First-principles data

1. single gas-phase pair of neutral Tc and Ir atoms, lowest state found, referenced to the free atoms: scalar-relativistic r2SCAN (remark: not checked against measurements) interaction energy ΔE$_{int}$ at 0.8 Å 672.8 eV, interaction energy ΔE$_{int}$ at 0.9 Å 396.3 eV, interaction energy ΔE$_{int}$ at 1 Å 236.3 eV
2. gaseous La(iPrCp)2⁻, singlet, anion of: bis(isopropylcyclopentadienyl)lanthanum: ωB97X-D3(BJ) (remark: a ground state's spin is unsure) shortest center-to-ligand La-C distance 2.790 Å, longest center-to-ligand La–C distance 2.831 Å, iPrCp-La-iPrCp angle 128 degrees